Computed values

| formula | space group | system | experiment | method | calculated maximum bandgap in the neighbourhood of the Fermi energy [eV] | calculated ε(lowest unoccupied) − ε(highest occupied) [eV] |
|---|---|---|---|---|---|---|
| Mo4SSe3Te4 | P1 | neutral Se-on-Te antisite (site 1 of 4), 24-atom cell | - | r2SCAN+rVV10 | 0.567 | 0.567 |
| Sn2Ge2SSe7 | P1 | Al substituting for Ge (next to 6 Se), 1 in 4 | - | r2SCAN+D3(BJ)+SOC | 0.302 | 0.000 |
| K₂NaAg₃C₆N₆ | P-31m | silicon substituting for carbon, 1 of 12 replaced | - | HSE06 | 3.346 | 3.346 |
| In₂GaAlP₄ | Pc | - | Al0.25Ga0.25In0.5P (alloy, F-43m): band gap = 2.25 eV (disordered alloy, at direct-indirect crossover composition) | HSE06 | 1.977 | 1.977 |